DFT results

We ran rev-vdW-DF2 on Pt-substitutional Ag in freestanding ML 1T-PtSe2 (remark: not checked against measurements) and found that its formation energy when neutral (from fcc Ag and fcc Pt) is 2.19 eV.
When the aqueous [Al(C2H3O2)(OH)(H2O)4]⁺ ion (octahedral, singlet, ligand bound by 1 carboxyl O; ligand, in any protonation state: acetate) is calculated with B3LYP-D4/C-PCM with no outer waters, the d(O–H) of the most positively charged hydrogen is 0.972 Å, the E_ZPE is 436.7 kJ/mol and the coordination number of Al is 6.
We ran ωB97M-V//ωB97X-D3(BJ) on the silylation channel of the gas-phase SiH2Cl2 + SiHCl3 reaction leading to SiH2ClSiCl3 + HCl (remark: not checked against measurements) and found that its activation enthalpy at 298 K relative to the separated reactants on the singlet surface is 262.6 kJ/mol.
When the aqueous reaction H2O + Ge(OH)(GeH3)(SiH3)2 → Ge(OH)2(GeH3)(SiH3) + SiH4 (undissociated molecules at 1 mol/L in pure water, no explicit solvent) is calculated with ωB97M-V/SMD//B3LYP-D4 (remark: checked against only a few measurements), the ΔG at 25 °C is -28.4 kJ/mol and the ΔE_elec of reaction is -10.7 kJ/mol.